Simulation summary

We ran r2SCAN on V4MoWO16 (space group C2) and found that its mean distance from W to its 5 nearest neighbours is 1.861 Å and its mean distance from Mo to its 5 nearest neighbours is 1.849 Å.